First-principles data

- monoclinic Ag8 Mg1 Sn2(110) surface in C2/m, No. 12, slab thickness = 11.8 Å: BEEF-vdW (remark: doubtful: it includes the strain energy of another functional's geometry) surface formation energy 0.78 J m⁻²
- monoclinic Fe3 Mn2(100) surface in C2/m, No. 12, slab thickness = 17.2 Å: GGA-PBEsol surface formation energy 3.30 J m⁻²
- rhombohedral Al3 Pd4 Zr1(10-10) surface in R-3m, No. 166, slab thickness = 5.0 Å: r²SCAN (remark: doubtful: it includes the strain energy of another functional's geometry) surface formation energy 1.46 J m⁻²
- tetragonal Ba1 Rh4 Sn6(001) surface in I-42m, No. 121, slab thickness = 4.8 Å: r²SCAN surface formation energy 1.02 J m⁻²